Calculated properties

A surface Mo atom (bonded to H and 10 Mo, and to C of the adsorbate; level with the adsorbate-free surface's top heavy atom; one of 3 alike) beside intact adsorbed (2,4-dimethylpentadienyl)(ethylcyclopentadienyl)ruthenium on uncovered (110) face of molybdenum (surface coverage 0.89 nm⁻²) was studied in RPBE ΔSCF on r2SCAN+rVV10 geometries (remark: its lab check passed, but had no case like this; partly dissociated, with a bond stretched by over 18%), where its core-level Mo 3d5/2 binding energy (from the Fermi level, calibrated to one measured line) equals 227.67 eV and its core-level Mo 3d5/2 binding-energy shift (relative to the substrate's own line) equals -0.22 eV.